First-principles data

At the r2SCAN meta-GGA level, La6PtIn2 (P-62m) shows an E_f of -0.61 eV/atom.